Calculated properties

| compound | symmetry | theory | remark | enthalpy of mixing ΔH_mix from the Im-3 end members CuVO3 and AgVO3 [meV atom⁻¹] |
|---|---|---|---|---|
| CuAgV2O6 | No. 71 | GGA-PBEsol | doubtful: the cell and its end members may not have kept one structure | -14.33 |